Calculated properties

surface-fluorinated monoclinic ZrO2(-111) (F coverage: 18.0 atoms/nm²), reaction Zr* + 4 F* + 3 CH3SH(g) → Zr vacancy + ZrF(SCH3)3(g) + 3 HF(g) at a top Zr atom (originally bonded to 6 F; already out on the surface, 6.4 Å from its lattice site), rebuilt surface, 1.33 nm² simulation cell
functional: rev-vdW-DF2//r2SCAN+rVV10
remark: r2SCAN+rVV10 missed its lab check on which materials etch; the surface has many rebuilt forms, and lower ones may exist; the surface is metastable, as it has a lower form
overall reaction energy per atom removed: 4.71 eV